Crystal; Symmetry; System; Method; Remark; Calculated bandgap [eV]
ZrIrP; #62; (100) slab, film thickness 13.0 Å; HISS; -; 0.00
TaW6; R-3; -; HSE06; -; 0.00
FeOs2RuAl8; #6; -; r²SCAN+rVV10; -; 0.00
Hf4CuGa; #124; (101) slab, film thickness 6.1 Å; HSE06; -; 0.00
SrCO3; #40; -; PBEsol; -; 4.59
Sc2CoIn; #123; -; r2SCAN; -; 0.00
Rh3Cu4; #139; (110) slab, film thickness 3.8 Å; PBEsol; -; 0.00
Au3Ag2In; #187; -; r²SCAN+SOC; -; 0.00
In3Ga3SeTe5; #8; nanosheet, 1 ML; HSE06+D3; -; 2.08
Pb4MgS3Se2; #107; -; HSE06; -; 1.37
Ca2PtAu; #38; (010) slab, film thickness 3.9 Å; PBEsol; -; 0.00
Si5Ge3Sn2; Cm; -; PBEsol; doubtful: the gap is so narrow that the bands may be crossed or inverted; 0.02
SnGe2; #63; (110) slab, 8.2 Å film with H-terminated surfaces; r²SCAN+SOC; -; 1.19
YHfPt4Ga2; #187; (11-20) slab, film thickness 8.6 Å; HISS; -; 0.00
Cu2InSn; #59; (001) slab, film thickness 7.1 Å; PBEsol; -; 0.00
TiMn2Ga3; -; slab cut parallel to the (100) plane, thickness ≈ 8 Å, indexed as {110} in the underlying tetragonal cell, Sn substituted for the outermost Ga; SOGGA; -; 0.00